Calculated properties

Calculations on migration of titanium in the plane of the coincidence interface between Cu(111) and the N-terminated (111) face of TiN (4:3 lattice match, 30° rotation, strains of -2.4% and -2.4% in TiN) with PBEsol (remark: the same calculation in r2SCAN missed its lab check; an idealized interface) yield a migration energy of the Ti–vacancy pair on Cu sites along [-101] of 1.83 eV and a migration energy of the Ti–vacancy pair on Cu sites along [1-21] of 1.83 eV.
With ωB97M-V/SMD//B3LYP-D4, we obtain for the first intermediate in the aqueous cleavage of the Ge-N bond of GeF3-NHGe(OH)3 (a cluster model of the oxidised surface of a nitride of Ge) by OH⁻ (3 further explicit waters, etchant at 1 mol/L, associative path; at this point: adduct) a Ge-N Wiberg bond order (bond to the leaving group) of 0.86, an IAO partial charge of the central Ge of 1.83 e, an IAO atomic charge on the departing N atom of -1.10 e and a Wiberg bond index of the newly formed Ge–O bond of 0.46.
Calculations on the band of the antisymmetric C-H stretch of CH3 bonded to Si (6 modes per cell) at the reacting site after the step O-H* + SiMe3(NMe2) → O-SiMe3* + HNMe2 on amorphous HfO2 with a surface OH density of 6.7 nm⁻² (1.2 nm² supercell) with rev-vdW-DF2 (remark: one small patch, and a learned potential made the glass; the product may have lower forms) yield a bond length averaged over the stretching bonds of 1.104 Å.
Calculations on W solute in NbSi2 (P6222, #180) (rich limits from the elemental reference phases or the onset of spontaneous vacancy formation, neglecting secondary compound phases) with optB86b-vdW on r2SCAN geometries (remark: the same calculation in r2SCAN missed its lab check) yield an equilibrium E_a for Nb-vacancy-assisted diffusion from the ground-state site, Nb-rich of 8.64 eV and an equilibrium E_a for Nb-vacancy-assisted diffusion from the ground-state site, Si-rich of 7.04 eV.
With r2SCAN, we obtain for a Zn atom (bonded to 4 O; 3.86 Å from the defect) at an O vacancy (charge +2; the missing O was bonded to 2 In and 2 Zn; nearest metals Zn at 2.2 Å, In at 2.2 Å, Zn at 2.6 Å, In at 2.6 Å and Ga at 3.3 Å) in In-Ga-Zn oxide (amorphous, 5:1:6 metal atomic ratio) (remark: not checked against measurements; a learned potential made the glass; without the cell's charged background, about 0.2 eV higher per unit of positive charge; with the core hole its sign may differ) a Zn 1s XPS binding energy shift (initial-state approximation) referenced to the mean of all Zn sites in the defect-free film of 0.15 eV and an initial-state chemical shift of the Zn 1s XPS binding energy from the same atom's defect-free value of 0.02 eV.
Calculations on P_i migration in TiSi (Pnma, #62) with RPBE on rescaled r2SCAN geometries (remark: not checked against measurements) yield an activation barrier for 3D migration neglecting zero-point vibrational energy of 2.07 eV and an E_m for 3D diffusion (incl. r2SCAN ZPE) of 2.06 eV.
With PBEsol, we obtain for the band of the bend of OH bonded to Si (mixed with the antisymmetric Si-N stretch of NH bonded to two Si; Si-O stretch of OH bonded to Si; 9 modes per cell) on β-Si3N4(0001) with 6.0 OH and 6.0 NH per nm² (1.5 nm² cell) (remark: not checked against measurements; rough, from few k-points) an absolute IR intensity A per cell (E ∥ surface, both directions summed) of 530 km/mol.
Calculations on the elementary step MoCl5* + SiI3* → MoCl4* + SiClI3* on Si-terminated Mo5Si3(110) with harmonic transition-state theory on rev-vdW-DF2 (remark: this method missed its lab check on barriers; a bond is so stretched that an adsorbate may be little more than its pieces; the saddle has no imaginary mode on a rigid slab; further bonds break past the saddle) yield a log₁₀(k_−1/s⁻¹), reverse step, per site with θ = 1 for each reacting adsorbate, T = 300 °C of -3.7.
With binary-encounter-Bethe (BEB) theory on G0W0 levels//ωB97X-D3(BJ), we obtain for gaseous 1,3,5-C6H3F3 (name: 1,3,5-trifluorobenzene) (remark: this method missed its lab check) a maximum total electron ionization cross section σ_max of 14.7 Å².
Calculations on Sn substituting for Ni at the Σ9 (221)[1-10] symmetric tilt grain boundary in CsCl-type NiAl (substituting on the most compressed Ni site, one solute atom per 0.74 nm²) with r2SCAN (remark: not checked against measurements) yield a bulk-to-segregation-site energy difference for the solute, substitutional in bulk NiAl as reference (negative = exothermic segregation) of -1.48 eV.
Calculations on an O atom (bonded to 2 In and 2 Ga; 3.96 Å from the defect) at an O vacancy holding two H (charge 0; as two H on metals; the missing O was bonded to 3 In and 1 Zn; nearest metals In at 2.2 Å, Zn at 2.2 Å, In at 2.3 Å, In at 2.5 Å and Ga at 3.2 Å) in In-Ga-Zn oxide (amorphous, 4:1:1 metal atomic ratio) with LAK on r2SCAN geometries (remark: such values missed their lab check; a learned potential made the glass; the sign means little, as η is near 1) yield a ¹⁷O C_Q of -3.46 MHz.
With B3LYP-D4/C-PCM with no outer waters, we obtain for aqueous [TiF2(OH)(H2O)3] (octahedral, doublet) a highest vibrational wavenumber in the harmonic approximation of 3838 1/cm.
With PBE0-D3(BJ) on r2SCAN+rVV10 geometries, we obtain for the reaction Si-C + H2S → Si-SH + H-C of one molecule with one Si-C bond in H-containing amorphous SiOCN (11 at.% H, simulated as Si40O40N18C10H14) (for one 1.98 Å Si–C bond giving a low transition state and a low product, where the attacked Si has 2 O, 1 N and 1 C nearest neighbours and the leaving C has 2 H and 2 Si at 97°, 109° and 140° to the bond) (remark: barely checked against measurements; the glass is a bond-switching model; probably about 0.2 eV too low, to judge by coupled cluster on molecules; includes a lasting rearrangement of the glass) an E_TS (vs. free gas + empty glass) of 1.14 eV.
Calculations on the Si3H8* → SiH3SiHSiH3* + H* step on Si-terminated NiSi2(111) at a CO precoverage of 7.8 nm⁻² (1.15 nm² surface supercell) with rev-vdW-DF2 (remark: the layer has a lower arrangement that the search missed; counts from the reactant's rearranged layer; the top may be too high, as its layer is in a higher form than the reactant's; the layer is metastable) yield a transition-state Si–H bond length for the bond being broken of 1.69 Å, an imaginary frequency of the transition state (magnitude, rigid slab) of 147 1/cm, a transition-state net Bader charge of the adsorbate of -0.13 e and a zero-point energy correction to the forward activation energy of -0.08 eV.
Calculations on a Ga atom (bonded to 5 O; 3.90 Å from the defect) at interstitial H (charge -1; as H on metal; nearest metals Ga at 1.6 Å, Ga at 2.3 Å, Ga at 2.5 Å, Ga at 2.7 Å and Ga at 3.0 Å) in In-Ga-Zn oxide (amorphous, 2:3:1 metal atomic ratio) with r2SCAN (remark: not checked against measurements; a learned potential made the glass; usually not the lowest form at this charge; without the cell's charged background, about 0.2 eV higher per unit of positive charge; with the core hole its sign may differ) yield a Ga 1s XPS binding energy shift (initial-state approximation) referenced to the mean of all Ga sites in the defect-free film of 0.13 eV and an initial-state chemical shift of the Ga 1s XPS binding energy from the same atom's defect-free value of -0.01 eV.
With LAK on r2SCAN geometries, we obtain for a Ga atom (bonded to 5 O; 3.75 Å from the defect) at an O vacancy (charge +2; the missing O was bonded to 3 Ga; nearest metals Ga at 2.0 Å, Ga at 2.2 Å, Ga at 2.6 Å, Ga at 3.1 Å and Ga at 3.4 Å) in amorphous Ga2O3 (remark: such values missed their lab check; a learned potential made the glass) a ⁷¹Ga QCC (C_Q) of -19.9 MHz.
Calculations on a C atom (in C4H10Al; bonded to 3 H and C; C-C 1.53 Å) of the adsorbed product of the step O-H* + AlEt3 → O-AlEt2* + C2H6 on a-Ta2O5 (4.7 OH/nm²) (at a coverage of 0.79/nm²) with r2SCAN ΔSCF on r2SCAN+rVV10 geometries (remark: not checked against measurements; one small patch, and a learned potential made the glass; the surface is metastable, as it has a lower form; the product may have lower forms) yield a ΔBE(C 1s) vs. C bonded to 3 H and C in AlEt3(g) of -1.17 eV, an initial-state contribution to the C 1s core-level shift relative to C bonded to 3 H and C in gaseous AlEt3 of -0.15 eV and a CLS_FS of C 1s with respect to C bonded to 3 H and C in gaseous AlEt3 of -1.02 eV.
Calculations on the etch step *GaCl + HCl(g) → *GaCl-Cl + H (on 1 As), where Cl is shared with Ga (HCl splitting its H-Cl bond; once the site has reacted with 1 HCl) on bare (110) surface of GaAs (1.35 nm² supercell) with r2SCAN+rVV10 (remark: the molecule first splits at other atoms; the saddle covers only a later part of the step; charges from the smooth valence density) yield a total Bader charge of the gas-derived atoms at the transition state of -0.84 e.
With rev-vdW-DF2//r2SCAN+rVV10, we obtain for the reaction O-H* + AsCl3 → O-AsCl2* + HCl (first ligand exchange) on hydroxylated α-phase Al2O3(0001) at 15.3 bridging OH per nm² (1.37 nm² surface cell) (remark: r2SCAN+rVV10 missed its lab check on barriers) a forward barrier from the adsorbed state of 0.37 eV, an E_TS relative to the separated reactants of -0.42 eV, a reverse barrier from the adsorbed products of 0.41 eV and an overall energy barrier including desorption (largest rise from any state to a subsequent one) of 0.53 eV.
With LAK on r2SCAN geometries, we obtain for an O atom (bonded to 3 In and 1 Zn; 2.07 Å from the defect) at interstitial H (charge -1; as a hydroxyl; nearest metals Ga at 2.2 Å, Zn at 2.3 Å, In at 2.4 Å, In at 3.0 Å and In at 3.0 Å) in In-Ga-Zn oxide (amorphous, 2:1:1 metal atomic ratio) (remark: such values missed their lab check; a learned potential made the glass; it may ionize in a larger cell; metals trap two of the electrons, and in HSE06 such forms are almost never as stable as charge +1) a ¹⁷O C_Q of 1.40 MHz.
With binary-encounter-Bethe (BEB) theory on Hartree-Fock orbitals with an ωB97M-V threshold, we obtain for gaseous YH(OiPr)2 (name: hydridodiisopropoxoyttrium) (remark: not checked against measurements) a total ionisation cross section σ_ion for 10 eV electrons of 0.284 Å², a total ionisation cross section σ_ion for 12 eV electrons of 0.978 Å², a total ionisation cross section σ_ion for 15 eV electrons of 2.94 Å², a total ionisation cross section σ_ion for 20 eV electrons of 7.86 Å², a total ionisation cross section σ_ion for 30 eV electrons of 15.2 Å² and a total ionisation cross section σ_ion for 50 eV electrons of 21.5 Å².
With r2SCAN with a full core hole, we obtain for a random O atom in amorphous Ga-Zn oxide (Ga:Zn = 1:1) (defect-free) (remark: such values missed their lab check; a learned potential made the glass) a site-averaged O K-edge XANES onset energy (64 sites, 0.25 Mb cross-section criterion, 1 eV broadening, energy scale aligned with the measured ZnO peak) of 532.47 eV, a 64-site minimum of the O K-shell photoabsorption threshold E_th (0.25 Mb crossing, 1 eV smearing, calibrated to the experimental ZnO peak position) of 531.66 eV, an upper end of the range of oxygen K-edge onsets across 64 sites (defined at 0.25 Mb, 1 eV spectral broadening, energy axis calibrated with the measured ZnO peak) of 533.22 eV, a 1σ(E_onset) for O K-edge absorption over 64 sites of 0.34 eV, a mean E_onset at the O K edge (27 sites bonded to 2 Ga + 1 Zn, threshold 0.25 Mb, broadening 1 eV, calibrated to expt. ZnO peak) of 532.55 eV and a mean E_onset at the O K edge (5 sites bonded to 2 Ga + 2 Zn, threshold 0.25 Mb, broadening 1 eV, calibrated to expt. ZnO peak) of 532.63 eV.
Calculations on the reaction CH3* → CH2* + H* on Si-terminated tetragonal WSi2(112) precovered with 4.8 CH3 per nm² (1.24 nm² surface supercell) with harmonic transition-state theory on r2SCAN+rVV10//rev-vdW-DF2 (remark: the same calculation in rev-vdW-DF2 missed its lab check on clean surfaces' barriers; the surface itself rearranges) yield a log10(k_1/s⁻¹), forward step, T = 200 °C of 9.5, a log10(k_1/s⁻¹), forward step, T = 300 °C of 10.0, a log10(k_1/s⁻¹), forward step, T = 400 °C of 10.4 and a log₁₀(k_−1/s⁻¹), reverse step, per site with θ = 1 for each reacting adsorbate, T = 300 °C of 4.8.
With HISS, we obtain for interstitial O near the interface of orthorhombic HfO2(100) on amorphous SiO2 (4.8 Å into the amorphous SiO2 from interface 1, bonded to 2 Si at charge 0, bonded to 2 Si at charge -2) (remark: one site in one model; the defect moves or rebonds away from this site; its depth differs with its charge; the same calculation in HSE06 missed its lab check) a disproportionation energy U_eff for 2 D^q → D^(q+1) + D^(q−1), q = -1 of -0.63 eV.
With r2SCAN on HSE06 geometries, we obtain for Mg on Si's site next to P on Si's site in 4H-SiC (P63mc) (4H polytype, charge +1, spin 1, on the quasi-cubic site of Si and the quasi-cubic site of Si, about C1 symmetry, nucleus: Si with 4 C at 1.85 to 1.88 Å, 1.85 Å from the atom with the most spin) (remark: the isotropic part lacks core polarization) a Si-29 contact hyperfine constant of 14.6 MHz and a ²⁹Si dipolar hyperfine coupling T (A∥ = a_iso + 2T) of -0.51 MHz.
Calculations on the gas-phase protolysis IrF6 + PH3 → Ir(PH2)F5 + HF with transition-state theory with Eckart tunneling on r2SCAN-D4//ωB97X-D3(BJ) (remark: the same calculation in ωB97M-V missed its lab check on rates; needs a change of spin, so may be far slower; a path in another spin may be far faster; strong spin-orbit coupling is left out) yield a log10 of the second-order rate constant (cm^3 molecule^-1 s^-1) for the S = 3/2 pathway at 100 °C in the infinite-pressure limit of -21.2, a log10 of the second-order rate constant (cm^3 molecule^-1 s^-1) for the S = 3/2 pathway at 200 °C in the infinite-pressure limit of -19.0, a log10 of the second-order rate constant (cm^3 molecule^-1 s^-1) for the S = 3/2 pathway at 300 °C in the infinite-pressure limit of -17.5 and a log10 of the second-order rate constant (cm^3 molecule^-1 s^-1) for the S = 3/2 pathway at 400 °C in the infinite-pressure limit of -16.4.
Calculations on the band of the bend of OH bonded to two Zr (the 2nd highest in wavenumber of 4 such; one mode per cell) at the reacting site after the step O-H* + MoO2Cl2 → O-MoO2Cl* + HCl on OH-terminated monoclinic ZrO2(001) (7.5 bridging OH nm⁻²) (1.1 nm² supercell) with r2SCAN+rVV10 (remark: not checked against measurements; the product may have lower forms) yield an infrared intensity I_⊥ (per cell, field perpendicular to the surface plane) of 0.7 km/mol.
With r2SCAN molecular dynamics, we obtain for the recoil ejection of SiO2 from the surface of Si0.5Ge0.5(100)-(2×1):H, one H per dimer atom, with an added O areal density of 1.6 nm⁻² (kick along the outward normal to the group SiO2 as a whole with ligands that it shared with its neighbours, which has 1 Si-Si, 1 Si-Ge and 2 O-Si bonds to the surface and whose Si lies 2.70 Å below the highest atom, 1.22 nm² cell at 0 K, one trajectory after a recoil of 13.35 eV, the departing fragment being the kicked atoms with any ligands that hung on them, less any that have broken away) a fragment rise at 8.24 fs of 0.52 Å, a fragment rise at 17.07 fs of 1.01 Å, a fragment rise at 28.91 fs of 1.54 Å, a fragment rise at 42.41 fs of 2.03 Å, a fragment rise at 58.91 fs of 2.52 Å and a fragment rise at 78.41 fs of 3.02 Å.
Calculations on a C atom (in C2H6N; bonded to 3 H and N; one of 2 alike) of the adsorbed product of the step Sn(NMe2)4 → Sn(NMe2)3* + NMe2* on bare TiN(100) (coverage 0.86 per nm²) with r2SCAN ΔSCF on r2SCAN+rVV10 geometries (remark: its lab check passed, but had no case like this; the product may have lower forms; the hole is probably overscreened in this small cell) yield a binding energy of the C 1s photoemission line (zero at the Fermi level, calibrated using one measured line) of 286.20 eV.
Calculations on gaseous GeCl(OEt) (name: chloro(ethoxo)germanium) with binary-encounter-Bethe (BEB) theory on G0W0 levels//ωB97X-D3(BJ) (remark: not checked against measurements) yield a total ionisation cross section σ_ion for 12 eV electrons of 0.429 Å², a total ionisation cross section σ_ion for 15 eV electrons of 2.14 Å², a total ionisation cross section σ_ion for 20 eV electrons of 5.48 Å², a total ionisation cross section σ_ion for 30 eV electrons of 10.1 Å², a total ionisation cross section σ_ion for 50 eV electrons of 13.8 Å² and a total ionisation cross section σ_ion for 70 eV electrons of 14.5 Å².
Calculations on tetragonal MoSi2(110)/bcc Ta(110) coincidence interface with Si substituting for Mo (substituting on the most open Mo site, one antisite atom per 1.06 nm², matched at 3:7 surface cells, rotated by 24.7°, Ta strained by 1.4% and -3.1%) with r2SCAN (remark: not checked against measurements; an idealized interface, with no sites tried inside the Ta) yield a bulk-to-segregation-site energy difference for the solute, substitutional in bulk MoSi2 as reference (negative = exothermic segregation) of -2.83 eV.
Calculations on an ordered alloy with Sn on 1 of 8 Al sites in AlN (P63mc) (wurtzite structure, neutral Al7SnN8 cell of symmetry Cm, in tension along [0001], other stresses relaxed) with PBEsol (remark: may be of another magnetic state; the cell distorts with no load, and only one orientation of that was followed) yield a true tensile stress σ at ε = 1% of 2.80 GPa, a true tensile stress σ at ε = 2.5% of 7.11 GPa, a true tensile stress σ at ε = 5% of 14.3 GPa, a true tensile stress σ at ε = 7.5% of 21.0 GPa, a true tensile stress σ at ε = 10% of 26.5 GPa and a true tensile stress σ at ε = 12.5% of 29.8 GPa.